Computed values

* amorphous InGaZnO4, O atom (neighbours Zn at 1.94 Å (which has 5 O), Zn at 2.06 Å (4 O), In at 2.08 Å (5 O), In at 2.17 Å (5 O)), defect-free, quenched sample 1, 1 eV broadening, energy scale calibrated to ZnO's measured peak: r2SCAN with half a core hole (remark: such values missed their lab check; a learned potential made the glass) O K-edge absorption onset at a cross section of 0.25 Mb 531.62 eV, O K-edge XAS centroid (528–548 eV) 538.78 eV, O K-edge XANES peak energy (peak 1 of 3) 533.4 eV, O K-edge absorption peak energy (2nd of 3 peaks) 535.8 eV, O K-edge XANES peak position (peak 3 of 3) 539.5 eV